Simulation summary

We ran DD-PBE0 on BaSr2AlO4F (I4/mcm) (-0.8% biaxial strain in the (110) plane) and found that its calculated band gap is 7.41 eV.
When MgIr2Sn2 (P-3m1) is calculated with HSE06, the calculated band gap is 0.00 eV.
We ran optB88-vdW on tetragonal Ca₂CuGa₃Al₄ (P4̄m2, tetragonal) and found that its density of states within about 0.2 eV of the Fermi level is 0.229 states/eV per atom.
We ran TM on tetragonal YInOSe₂ (P4/nmm, tetragonal) (remark: doubtful) and found that its electron effective mass is 0.22 m_e.
When trigonal Ge₃Si₂C (P3m1, trigonal) (at a pressure of 4 GPa) is calculated with GFN1-xTB (tight binding), the volume is 19.0 Å³/atom.
We ran LDA on WAlO4 (C2/m) (remark: doubtful) and found that its electron effective mass is 3.20 m_e.
We ran PBEsol+DMFT on trigonal RbCoGaF₆ (P3̄1c, trigonal) and found that its largest lasting moment of a d shell in the paramagnet is 2.928 μB and its largest instantaneous moment of a d shell is 2.940 μB.
When rhombohedral ordered Ga₀.₂₅Al₀.₇₅P₀.₇₅Sb₀.₂₅ (R3m, rhombohedral) is calculated with r2SCAN, the bulk modulus is 78 GPa.